## diamond cubic Si, As interstitial defect, charge 0, spin 1/2, about Cs symmetry, nucleus: Si with 1 As at 2.27 Å and 3 Si at 2.31 to 2.36 Å, 2.27 Å from the atom with the most spin
r2SCAN on HSE06 geometries results
remark: the isotropic part lacks core polarization
A_iso(²⁹Si): 10.5 MHz
b(²⁹Si) (A∥ = a + 2b): 0.88 MHz